amorphous phase of In-Ga-Zn-O with 2:3:1 cation stoichiometry, Zn atom (bonded to 4 O at 1.91 to 2.07 Å), defect-free quenched configuration #1 by r2SCAN with semicore states (remark: such values missed their lab check; a learned potential made the glass) → ⁶⁷Zn NMR quadrupolar coupling parameter C_Q -27.8 MHz
amorphous InGaZnO4 of low density (5.24 g/cm³), Zn atom (bonded to 4 O; 2.37 Å from the defect) at interstitial H (charge -1; as H on metal; nearest metals Ga at 1.6 Å, Zn at 2.4 Å, Zn at 2.4 Å, Zn at 2.8 Å and In at 3.0 Å) by LAK on r2SCAN geometries (remark: such values missed their lab check; a learned potential made the glass; usually not the lowest form at this charge) → ⁶⁷Zn NMR quadrupolar coupling parameter C_Q -24.7 MHz
amorphous phase of In-Ga-Zn-O with 4:2:3 cation stoichiometry, Zn atom (bonded to 3 O; to 4 O without the defect; 2.14 Å from the defect) at an O vacancy (charge 0; the missing O was bonded to 2 In and 2 Zn; nearest metals In at 2.1 Å, Zn at 2.1 Å, Zn at 2.6 Å, In at 3.2 Å and In at 3.5 Å) by HSE06 on r2SCAN geometries (remark: such values missed their lab check; a learned potential made the glass; it may ionize in a larger cell; includes a lasting rearrangement of the glass) → ⁶⁷Zn NMR quadrupolar coupling parameter C_Q 53.7 MHz
amorphous phase of In-Ga-Zn-O with 5:1:6 cation stoichiometry, Zn atom (bonded to 4 O; 3.21 Å from the defect) at an O vacancy holding two H (charge +2; as one H on metal and a hydroxyl; the missing O was bonded to 2 In and 1 Ga; nearest metals Ga at 1.7 Å, In at 2.1 Å, Zn at 3.2 Å, In at 3.3 Å and Zn at 3.4 Å) by HSE06 on r2SCAN geometries (remark: such values missed their lab check; a learned potential made the glass) → ⁶⁷Zn NMR quadrupolar coupling parameter C_Q -20.9 MHz
amorphous In-Ga-Zn oxide (In:Ga:Zn = 3:1:2), Zn atom (bonded to 4 O at 1.90 to 2.06 Å), defect-free, quenched sample 4 by HSE06 on r2SCAN geometries (remark: such values missed their lab check; a learned potential made the glass) → ⁶⁷Zn NMR quadrupolar coupling parameter C_Q 34.1 MHz
amorphous phase of In-Ga-Zn-O with 1:1:4 cation stoichiometry, Zn atom (bonded to 4 O; 3.82 Å from the defect) at an O vacancy holding two H (charge 0; as two H on metals; the missing O was bonded to 4 Zn; nearest metals Zn at 1.9 Å, Zn at 2.0 Å, Zn at 2.1 Å, Zn at 2.1 Å and Zn at 3.7 Å) by r2SCAN (remark: such values missed their lab check; a learned potential made the glass; includes a lasting rearrangement of the glass) → ⁶⁷Zn NMR quadrupolar coupling parameter C_Q 25.7 MHz, electric-field-gradient (EFG) asymmetry η 0.35
a-InZnO (In:Zn = 1:5), Zn atom (bonded to 5 O at 2.01 to 2.33 Å), defect-free quenched configuration #2 by r2SCAN with semicore states (remark: such values missed their lab check; a learned potential made the glass) → ⁶⁷Zn NMR quadrupolar coupling parameter C_Q -12.4 MHz
amorphous Ga-Zn oxide (Ga:Zn = 1:5), Zn atom (bonded to 3 O; 3.78 Å from the defect) at interstitial H (charge +1; as a hydroxyl; nearest metals Zn at 2.4 Å, Zn at 2.6 Å, Zn at 2.6 Å, Zn at 3.0 Å and Ga at 3.0 Å) by LAK on r2SCAN geometries (remark: such values missed their lab check; a learned potential made the glass) → ⁶⁷Zn NMR quadrupolar coupling parameter C_Q 47.3 MHz
amorphous phase of In-Ga-Zn-O with 1:1:2 cation stoichiometry, Zn atom (bonded to 4 O at 1.88 to 2.14 Å), defect-free quenched configuration #2 by HSE06 on r2SCAN geometries (remark: such values missed their lab check; a learned potential made the glass; the sign means little, as η is near 1) → ⁶⁷Zn NMR quadrupolar coupling parameter C_Q -25.7 MHz
a-InZnO (In:Zn = 2:1), Zn atom (bonded to 4 O at 1.92 to 2.05 Å), defect-free quenched configuration #1 by LAK on r2SCAN geometries (remark: such values missed their lab check; a learned potential made the glass) → ⁶⁷Zn NMR quadrupolar coupling parameter C_Q -19.5 MHz
amorphous In-Ga-Zn oxide (In:Ga:Zn = 1:3:6), Zn atom (bonded to 4 O; 3.48 Å from the defect) at an O vacancy (charge +2; the missing O was bonded to 1 In, 2 Ga and 1 Zn; nearest metals Zn at 2.3 Å, In at 2.6 Å, Ga at 2.8 Å, Ga at 2.9 Å and Ga at 3.1 Å) by HSE06 on r2SCAN geometries (remark: such values missed their lab check; a learned potential made the glass) → ⁶⁷Zn NMR quadrupolar coupling parameter C_Q 41.0 MHz
amorphous phase of In-Ga-Zn-O with 2:2:1 cation stoichiometry, Zn atom (bonded to 4 O; 3.45 Å from the defect) at interstitial H (charge -1; as a hydroxyl; nearest metals Ga at 2.4 Å, In at 2.6 Å, In at 2.7 Å, In at 3.2 Å and In at 3.2 Å) by r2SCAN (remark: such values missed their lab check; a learned potential made the glass; metals trap two of the electrons, and in HSE06 such forms are almost never as stable as charge +1; includes a lasting rearrangement of the glass) → ⁶⁷Zn NMR quadrupolar coupling parameter C_Q -14.8 MHz, electric-field-gradient (EFG) asymmetry η 0.82
amorphous In-Ga-Zn oxide (In:Ga:Zn = 2:1:3), Zn atom (bonded to 4 O; 3.93 Å from the defect) at an O vacancy (charge +2; the missing O was bonded to 1 In, 1 Ga and 2 Zn; nearest metals Zn at 2.1 Å, Zn at 2.2 Å, In at 2.4 Å, Ga at 2.5 Å and In at 3.0 Å) by r2SCAN (remark: such values missed their lab check; a learned potential made the glass; the sign means little, as η is near 1) → ⁶⁷Zn NMR quadrupolar coupling parameter C_Q -8.7 MHz, electric-field-gradient (EFG) asymmetry η 0.98
amorphous phase of In-Ga-Zn-O with 2:1:2 cation stoichiometry, Zn atom (bonded to 4 O; 2.41 Å from the defect) at an O vacancy holding one H (charge -1; as H on metal; the missing O was bonded to 2 In and 2 Zn; nearest metals Zn at 2.0 Å, In at 2.1 Å, In at 2.3 Å, Zn at 2.4 Å and Ga at 2.7 Å) by r2SCAN (remark: such values missed their lab check; a learned potential made the glass; it may ionize in a larger cell; metals trap two of the electrons, and in HSE06 such forms are almost never as stable as charge +1) → ⁶⁷Zn NMR quadrupolar coupling parameter C_Q 20.7 MHz, electric-field-gradient (EFG) asymmetry η 0.43
amorphous phase of In-Ga-Zn-O with 1:2:1 cation stoichiometry, Zn atom (bonded to 4 O at 1.90 to 2.02 Å), defect-free quenched configuration #4 by HSE06 on r2SCAN geometries (remark: such values missed their lab check; a learned potential made the glass) → ⁶⁷Zn NMR quadrupolar coupling parameter C_Q 19.4 MHz
a-InZnO (In:Zn = 1:1), Zn atom (bonded to 4 O; 3.76 Å from the defect) at an O vacancy holding one H (charge -1; as H on metal; the missing O was bonded to 3 In and 1 Zn; nearest metals In at 1.7 Å, In at 2.3 Å, In at 2.5 Å, In at 2.5 Å and Zn at 3.5 Å) by LAK on r2SCAN geometries (remark: such values missed their lab check; a learned potential made the glass; it may ionize in a larger cell; metals trap two of the electrons, and in HSE06 such forms are almost never as stable as charge +1) → ⁶⁷Zn NMR quadrupolar coupling parameter C_Q 26.1 MHz